{"compound": "hydroxylated α-cristobalite SiO2(101) (single silanols, 4.9 OH/nm²)", "system": "band of the O-H stretch of OH bonded to Si (one mode per cell) at the reacting site after the step O-HfCl3* + iPrOH → O-HfCl2(OiPr)* + HCl (earlier: HfCl4 binds at O-H and loses Cl as HCl), computational cell 1.6 nm² in area", "method": "DFT (PBEsol)", "remark": "such values missed their lab check in r2SCAN+rVV10; another conformer than in r2SCAN+rVV10; the product may have lower forms", "harm. freq. [cm-1]": 3621}
{"compound": "interstitial Ir atom in sp²-bonded a-BN", "system": "lowest-energy site per supercell, averaged over supercells", "method": "HSE06 on r2SCAN geometries", "remark": "not checked against measurements; the glass is a bond-switching model; the guest binds to a flaw of the glass in some cells; an electronic state is unsure", "E(+1/+2) - E_VBM [eV]": 0.65}
{"compound": "amorphous Ga-Zn oxide (Ga:Zn = 1:1)", "system": "Ga atom (bonded to 4 O; 2.50 Å from the defect) at interstitial H (charge -1; as a hydroxyl; nearest metals Zn at 2.4 Å, Ga at 2.5 Å, Ga at 2.6 Å, Zn at 2.6 Å and Ga at 2.9 Å)", "method": "DFT (r2SCAN)", "remark": "not checked against measurements; a learned potential made the glass; metals trap two of the electrons; without the cell's charged background, about 0.2 eV higher per unit of positive charge; with the core hole its sign may differ", "initial-state Ga 1s core-level shift (CLS) from the mean Ga binding energy in the defect-free film [eV]": 0.18, "defect-induced initial-state shift in the Ga 1s binding energy of the same atom [eV]": -0.25}
{"compound": "zinc-blende InP", "space_group": "F-43m", "system": "C on P's site next to P on In's site, in its lowest form at each charge", "method": "hybrid DFT (HSE06)", "relaxation volume ΔV_rel of the -1 charge state, Fermi energy at the valence band edge [Å³]": -27.6, "relaxation volume in charge state -1 with the Fermi level at the conduction band minimum [Å³]": -41.7, "dE_f/dε_∥ ((001) biaxial strain, tension positive, charge state -1, EF = E_VBM) [meV/%]": 111, "rate of change of the formation energy with uniaxial-stress tensile strain along [110], q = -1, Fermi energy at the valence band edge, lowest value over orientations [meV/%]": 51, "max. dE_f/dε over orientations (uniaxial stress ∥ [110], tensile ε > 0, q = -1, EF = E_VBM) [meV/%]": 58}
{"compound": "non-crystalline In–Ga–Zn oxide with [In]:[Ga]:[Zn] = 1:2:1", "system": "O atom (neighbours Ga at 1.84 Å (which has 4 O), Ga at 1.90 Å (5 O), In at 2.39 Å (5 O)), quenched structure 6, no defects", "method": "r2SCAN ΔSCF", "remark": "not checked against measurements; a learned potential made the glass", "O 1s core-level binding energy shift relative to the O average in the defect-free film [eV]": -0.18}
{"compound": "elementary step SiHCl3* → SiHCl2* + Cl* on the Si termination of TaSi2(10-12) at 15.7 nm⁻² F precoverage", "system": "slab area 1.53 × 10⁻¹⁴ cm² per cell", "method": "harmonic transition-state theory on optB88-vdW//rev-vdW-DF2", "remark": "the same calculation in rev-vdW-DF2 missed its lab check on clean surfaces' barriers; the layer has a lower arrangement that the search missed; the surface itself rearranges; counts from the reactant's rearranged layer; the top may be too high, as its layer is in a higher form than the reactant's; the search may have missed a lower arrangement of the layer; may include a further rebuilding of the surface; further bonds break past the saddle", "decadic logarithm of the reactive sticking coefficient at 300 °C in the absence of blocking by the layer": -21.8}
{"compound": "gas-phase dissociative electron attachment e⁻ + Ti(C5Me5)H3 → TiH3 + C5Me5⁻", "method": "r2SCAN-D4//ωB97X-D3(BJ)", "remark": "not checked against measurements", "0 K thermochemical limit for the reaction [eV]": 2.76}
{"compound": "single chromium adatom at an A-type step, with its square microfacet, on Cu(111)", "method": "transition-state theory on r2SCAN+rVV10", "remark": "this method missed its lab check on barriers; only a scale, as the barrier is under 3 kT", "terrace hopping rate per path at 25 °C [s⁻¹]": 2.7e+11, "terrace hopping rate per path at 100 °C [s⁻¹]": 3.7e+11, "terrace hopping rate per path at 250 °C [s⁻¹]": 5.2e+11, "terrace hopping rate per path at 400 °C [s⁻¹]": 6.3e+11}
{"compound": "wurtzite AlN", "space_group": "P63mc", "system": "Y on Al's site next to interstitial H, charge +1, Cs symmetry", "method": "RPBE at r2SCAN's lattice", "d(H–N) at the defect [angstrom]": 1.031, "H···N distance from the defect H atom to the nearest acceptor it points toward [angstrom]": 2.104}
{"compound": "hydroxylated α-Al2O3(0001) surface with 15.3 bridging OH groups per nm²", "system": "surface O atom (bonded to H and 2 Al, and to Ni of the adsorbate; donating 2 H bonds to O; 0.1 Å above the adsorbate-free surface's top heavy atom) beside the adsorbed product of the step Ni(CO)4 → Ni(CO)3* + CO, surface coverage 0.73 nm⁻²", "method": "r2SCAN ΔSCF on r2SCAN+rVV10 geometries", "remark": "its lab check passed, but had no case like this; the product may have lower forms", "O 1s core ionization energy (relative to the vacuum level of the surface with no adsorbate, calibrated using one experimental peak) [eV]": 535.82, "XPS chemical shift of O 1s from the substrate component [eV]": 1.58, "initial-state part of BE(O 1s) − BE(substrate O 1s) [eV]": 1.30, "final-state relaxation term in BE(O 1s) − BE(substrate O 1s) [eV]": 0.28}
{"compound": "protonolysis reaction Ga(C2H5)F2(g) + HF(g) → GaF3(g) + C2H6(g)", "method": "transition-state theory with Eckart tunneling on r2SCAN-D4//ωB97X-D3(BJ)", "remark": "the same calculation in ωB97M-V missed its lab check on rates", "log₁₀[k∞(100 °C)/(cm³ molec⁻¹ s⁻¹)]": -17.1, "log₁₀[k∞(200 °C)/(cm³ molec⁻¹ s⁻¹)]": -16.3, "log₁₀[k∞(300 °C)/(cm³ molec⁻¹ s⁻¹)]": -15.7, "log₁₀[k∞(400 °C)/(cm³ molec⁻¹ s⁻¹)]": -15.3}
{"compound": "hydroxylated rutile SnO2(110), with 4.7 terminal OH and 4.7 bridging OH per nm²", "system": "O atom (in CH3O3S; bonded to S, and to Sn of the surface) of the adsorbed product of the step OH* + MeSO3H → O3SMe* + H2O, coverage 0.78 per nm²", "method": "r2SCAN ΔSCF on r2SCAN+rVV10 geometries", "remark": "not checked against measurements; the product may have lower forms", "O 1s XPS chemical shift from O bound to S in gas-phase methanesulfonic acid (MSA) [eV]": -1.06, "initial-state part of the O 1s shift (relative to O bonded to S in gaseous MeSO3H) [eV]": 0.60, "final-state (screening) part of the O 1s shift (relative to O bonded to S in gaseous MeSO3H) [eV]": -1.66}
{"compound": "amorphous indium gallium oxide with an atomic In:Ga ratio of 1:1", "system": "Ga atom (bonded to 6 O; to 5 O without the defect; 4.00 Å from the defect) at an O vacancy holding two H (charge 0; as two H on metals; the missing O was bonded to 3 Ga; nearest metals Ga at 1.6 Å, Ga at 2.1 Å, Ga at 2.4 Å, In at 3.3 Å and Ga at 3.4 Å)", "method": "HSE06 on r2SCAN geometries", "remark": "such values missed their lab check; a learned potential made the glass; includes a lasting rearrangement of the glass", "quadrupole interaction constant C_Q of the ⁷¹Ga nucleus [MHz]": -26.2}
{"compound": "atomic Pt adsorbed on Si-terminated PtSi(011) (axes b < a < c) precovered with 5.1 Cl per nm²", "system": "slab area 1.58 × 10⁻¹⁴ cm² per cell", "method": "RPBE//rev-vdW-DF2", "remark": "the same calculation in rev-vdW-DF2 missed its lab check on clean surfaces; the surface itself rearranges", "formation energy relative to Pt(s) [eV]": 0.96, "adsorption energy penalty vs. the clean surface (positive = weaker binding) [eV]": 0.54}
{"compound": "bare molybdenum (110) substrate", "system": "band of the Al-O stretch of O bonded to Al, C and two Mo (mixed with the rock of CH3 bonded to C; skeletal bend at Mo bonded to Al, 10 Mo and O; the lower in wavenumber of 2 such; one mode per cell) at the reacting site after the step AlMe2(OiPr) → AlMe(OiPr)* + Me*, computational cell 1.1 nm² in area", "method": "rev-vdW-DF2", "remark": "the product may have lower forms", "average length of the bonds undergoing the stretching vibration [angstrom]": 1.896}
{"compound": "short-circuited MoN(0001)/ZnO(0001)/MoN(0001) capacitor with a wurtzite film and Mo-terminated electrodes", "system": "8 cation planes thick, NiAs-type MoN strained to fit the film, single domain", "method": "r2SCAN+rVV10", "remark": "not checked against measurements; an interface reacted", "relative change in out-of-plane lattice spacing from bulk to film center at the same in-plane lattice [%]": 0.1}
{"compound": "Zr impurity at the Σ7 (321)[-111] symmetric tilt grain boundary of face-centered cubic Rh", "system": "1 solute atom per 0.81 nm²", "method": "DFT (r2SCAN)", "remark": "only its sign was checked against measurements; the host has moments that may be an artifact", "ΔW_sep per solute atom (Rice-Wang), as-cleaved solute site, negative for embrittlement [eV]": -0.01, "ΔW_sep (solute at its as-cleaved surface site) [J/m²]": 0.00}
{"compound": "ditantalum nitride (Ta2N)", "space_group": "P-3m1", "system": "free-standing (01-11) nanofilm (thickness 0.7 nm), 9 atomic layers, Ta termination top and bottom, bulk-truncated d12(Ta–N) = 0.18 Å", "method": "PBEsol on rescaled r2SCAN geometries", "remark": "not checked against measurements", "energy per atom relative to the bulk crystal at 0 K [eV/atom]": 0.488, "energy relative to bulk, normalised to the nominal surface area (T = 0 K) [J/m²]": 2.07}
{"compound": "non-crystalline In–Ga–Zn oxide with [In]:[Ga]:[Zn] = 1:4:1", "system": "O atom (bonded to 1 In, 1 Ga and 1 Zn; 2.57 Å from the defect) at interstitial H (charge -1; as a hydroxyl; nearest metals Ga at 2.5 Å, Ga at 2.6 Å, In at 2.8 Å, Ga at 2.8 Å and Ga at 3.6 Å)", "method": "DFT (r2SCAN)", "remark": "such values missed their lab check; a learned potential made the glass; metals trap two of the electrons, and in HSE06 such forms are almost never as stable as charge +1", "NQCC C_Q for ¹⁷O [MHz]": 5.29, "quadrupolar asymmetry parameter ηQ": 0.33}
{"compound": "periclase (magnesium oxide)", "system": "Au_{Mg}, charge +1, spin 1, about Oh symmetry, nucleus: Au with 6 O at 2.17 Å, part of the defect and with the most spin", "method": "hybrid DFT (HSE06)", "remark": "transition-metal guests' couplings missed their lab check; the orbital term is left out, and may be large", "¹⁹⁷Au principal hyperfine coupling constant of smallest magnitude [MHz]": -157, "intermediate-magnitude principal value of the ¹⁹⁷Au hyperfine tensor [MHz]": -157, "largest-magnitude principal value of the ¹⁹⁷Au hyperfine tensor [MHz]": -157, "core contribution to the ¹⁹⁷Au Fermi-contact term (A1c) [MHz]": -85.8}
{"compound": "a 6-atom Re cluster on bare monoclinic HfO2(-111)", "system": "lowest form found, unreacted with the surface", "method": "DFT (PBEsol)", "remark": "the same calculation in r2SCAN+rVV10 missed its lab check; rests on an intact structure that is metastable against reacting with the surface; a cluster changed between flat and heaped in this method; the flat form isn't level", "average adatom–adatom binding energy per atom of the cluster, isolated-adatom reference (positive = attractive) [eV]": 3.30, "adatom detachment energy (one atom, final state an isolated adatom) [eV]": 3.72, "binding energy relative to separate adsorbed clusters of 4 and 2 atoms (positive if bound) [eV]": 5.23, "binding energy relative to separate adsorbed clusters of 3 and 3 atoms (positive if bound) [eV]": 5.38}
{"compound": "reaction Ru(CH2CHCH2)2(cod)* → Ru(CH2CHCH2)(cod)* + CH2CHCH2* on Ru(0001) precovered with 7.5 CO per nm²", "system": "1.59 nm² cell, cod: 1,5-cyclooctadiene", "method": "rev-vdW-DF2", "remark": "this method missed its lab check on clean surfaces' barriers; the barrier may be too high, as the path starts above the reactants' lowest state; the saddle has no imaginary mode on a rigid slab; a lower path may have been missed; any barrier to entering the layer is left out; the saddle is mainly another motion than the bond's breaking", "transition-state energy relative to the gas-phase reactant [eV]": -0.98}
{"compound": "h-boron nitride", "system": "Be_{B}–N_{B} pair, at the measured lattice, charge 0, spin 1/2, about Cs symmetry, nucleus: B with 3 N at 1.43 to 1.46 Å, 2.48 Å from the atom with the most spin", "method": "hybrid DFT (HSE06)", "remark": "in a test radical the isotropic part was over 25% off the all-electron value", "a_iso(¹¹B) [MHz]": -3.94, "¹¹B anisotropic hyperfine constant b (A∥ = a + 2b) [MHz]": -1.67}
{"compound": "a Si vacancy near the interface of Si3N4 on Si(111)", "system": "0.7 Å into the Si from interface 1, at a site bonded to 1 N + 3 Si, Fermi level at the VBM of Si, against Si", "method": "hybrid DFT (HSE06)", "remark": "one site in one model; not checked against measurements", "defect formation energy E_f for q = -2 [eV]": 6.03}